Simulation summary

amorphous SiO<sub>2</sub> with 4.1 OH/nm², reaction O-H* + Ru(chd)(CO)3 → O-Ru(CO)3(chd·H)* (Ru(chd)(CO)3 = tricarbonyl(1,3-cyclohexadiene)ruthenium) at a full inhibitor layer of butylphosphonic acid (bound by BuPO3H2 + OH* → PC4H10O3* + H2O; 3.4 per nm²), less one molecule per cell,, 1.45 nm² periodic slab model | r2SCAN+rVV10 (remark: not checked against measurements; one patch of a glass that a learned potential made; the slab has a lower form) | transition-state energy (relative to the separated reactants) 1.84 eV | activation barrier (from the adsorbed state) 2.68 eV | shift of the transition-state energy by the inhibitor (inhibited less uninhibited surface, each at its best site) 1.92 eV | reaction energy (from the separated reactants to the adsorbed products) 0.55 eV
bare Ru(0001), reaction Ru(EtCp)2 → C14H17Ru* + H* (by C-H scission; Ru(EtCp)2 = bis(ethylcyclopentadienyl)ruthenium) at a full inhibitor layer of butanal (bound by butanal → C4H7O* + ½ H2; 3.8 per nm²), 1.57 nm² cell | r2SCAN+rVV10 (remark: not checked against measurements; the inhibitors move aside, over an unknown barrier) | transition-state energy (relative to the separated reactants) 0.85 eV | activation barrier (from the adsorbed state) 1.67 eV | shift of the transition-state energy by the inhibitor (inhibited less uninhibited surface, each at its best site) 3.15 eV | reaction energy (from the separated reactants to the adsorbed products) 0.21 eV
amorphous HfO<sub>2</sub> with 6.7 OH/nm², reaction Hf(NEtMe)4 → HfC12H32N4(H)* (in which the surface's O-H bond parts, with what it took from the surface in brackets; Hf(NEtMe)4 = tetrakis(ethylmethylamido)hafnium) at a full inhibitor layer of (dimethylamino)trimethylsilane (bound by SiMe3(NMe2) + H* → SiC3H9* + C2H7N; 2.5 per nm²), less one molecule per cell,, 1.19 nm² periodic slab model | rev-vdW-DF2//r2SCAN+rVV10 (remark: not checked against measurements; one patch of a glass that a learned potential made) | transition-state energy (relative to the separated reactants) -0.28 eV | shift of the transition-state energy by the inhibitor (inhibited less uninhibited surface, each at its best site) 0.95 eV
amorphous Al2O3 with 7.2 OH per nm², reaction Mo(MeCp)(CO)2(NO) → Mo(MeCp)(CO)(NO)* + CO (Mo(MeCp)(CO)2(NO) = dicarbonyl(methylcyclopentadienyl)(nitrosyl)molybdenum) at a full inhibitor layer of bis(dimethylamino)dimethylsilane (bound by SiMe2(NMe2)2 + H* → SiC4H12N* + C2H7N; 1.8 per nm²), less one molecule per cell,, 1.11 nm² cell | r2SCAN+rVV10 (remark: not checked against measurements; an unconfirmed saddle; one patch of a glass that a learned potential made; the slab has a lower form) | transition-state energy (relative to the separated reactants) 0.27 eV | activation barrier (from the adsorbed state) 1.34 eV | shift of the transition-state energy by the inhibitor (inhibited less uninhibited surface, each at its best site) 0.16 eV
bare TiN(100), reaction MoCl5 → MoCl4* + Cl* at a full inhibitor layer of pivalic acid (bound by tBuCOOH → C5H9O2* + ½ H2; 3.9 per nm²), 1.78 nm² cell | optB88-vdW//r2SCAN+rVV10 (remark: not checked against measurements; an unconfirmed saddle; the reference layer relaxed to a lower form) | transition-state energy (relative to the separated reactants) 0.26 eV | shift of the transition-state energy by the inhibitor (inhibited less uninhibited surface, each at its best site) 5.33 eV
amorphous Si3N4 with 4.3 NH2 and 4.3 NH per nm², reaction Mo(CO)6 → Mo(CO)5* + CO at a full inhibitor layer of acetylacetone (enol) (bound by Hacac + NH2* → C5H7O2* + NH3; 3.4 per nm²), less one molecule per cell,, 1.16 nm² cell | r2SCAN+rVV10 (remark: not checked against measurements; from a constrained structure, not a true saddle; its edge-sharing tetrahedra may be unusually reactive; one patch of a glass that a learned potential made; the slab has a lower form) | transition-state energy (relative to the separated reactants) 1.32 eV | activation barrier (from the adsorbed state) 1.97 eV | shift of the transition-state energy by the inhibitor (inhibited less uninhibited surface, each at its best site) 0.78 eV
bare W(110), reaction AlMe2(OiPr) → AlMe(OiPr)* + Me* (AlMe2(OiPr) = isopropoxodimethylaluminium) at a full inhibitor layer of acetic acid (bound by AcOH → C2H3O2* + ½ H2; 7.4 per nm²), less one molecule per cell,, 1.48 nm² cell | rev-vdW-DF2//r2SCAN+rVV10 (remark: not checked against measurements; from a constrained structure, not a true saddle; the inhibitors move aside, over an unknown barrier) | transition-state energy (relative to the separated reactants) 1.42 eV | activation barrier (from the adsorbed state) 1.80 eV | shift of the transition-state energy by the inhibitor (inhibited less uninhibited surface, each at its best site) 3.98 eV
bare copper(111), reaction Ru(EtCp)2 → Ru(EtCp)* + EtCp* (Ru(EtCp)2 = bis(ethylcyclopentadienyl)ruthenium) at a full inhibitor layer of butylphosphonic acid (bound by BuPO3H2 → PC4H10O3* + ½ H2; 5.4 per nm²), 1.48 nm² periodic slab model | rev-vdW-DF2//r2SCAN+rVV10 (remark: not checked against measurements; a surface atom is drawn up, over an unknown barrier; from a constrained structure, not a true saddle) | transition-state energy (relative to the separated reactants) 4.06 eV | activation barrier (from the adsorbed state) 4.58 eV | shift of the transition-state energy by the inhibitor (inhibited less uninhibited surface, each at its best site) 3.96 eV